Simulation summary

Q: What does HSE06 give for Cu2NbVO6 (space group R3) (-4.5% uniaxial deformation along [0001], cell otherwise fixed)?
A: The calculated band gap Eg is 1.8 eV.

Task: estimate the HSE06 result for Rb2SiH6 (space group Fm-3m) (ε_biax = -1% in the (111) plane).
Answer: calculated band gap Eg 3.2 eV

Q: What does r2SCAN give for Cd2Hg2Zn4SeS7 (space group Pm)?
A: The calculated band gap Eg is 1.1 eV.

Q: What does HSE06 give for TaGeW2Si2 (space group Amm2) (P = 15 GPa)?
A: The calculated band gap Eg is 0.0 eV.

Task: estimate the QSGW result for PbBr4 (space group C2/c) (at 8 GPa).
Answer: calculated band gap Eg 2.7 eV

Q: What does r2SCAN give for Hf3B4 (space group Immm) (P = 5 GPa)?
A: The calculated band gap Eg is 0.0 eV.

Q: What does PBEsol+DMFT give for BeMnS2 (space group I-42d)?
A: The calculated band gap Eg is 3.2 eV.

Q: What does HSEsol give for Pb4HgSeTe4 (space group I4mm)?
A: The calculated band gap Eg is 0.0 eV.

Task: estimate the vdW-DF3-opt2 result for C6Al2Cl10N2Se4 (space group P-1).
Answer: calculated band gap Eg 0.7 eV

Q: What does GW (G0W0@r2SCAN) give for CaIn2I4 (space group C2/m)?
A: The calculated band gap Eg is 3.6 eV.

Task: estimate the HSE12 result for CsY2TlTe4 (space group P-6m2) (+2.4% (0001) biaxial strain, out-of-plane dimension fixed).
Answer: calculated band gap Eg 2.1 eV

Q: What does rev-vdW-DF2 give for ZrTiSe3Te (space group Cm)?
A: The calculated band gap Eg is 0.0 eV.